formula	system	theory	hole eff. mass (directional harmonic avg.) [mₑ]
Ge2SeTe	sheet	LDA	0.125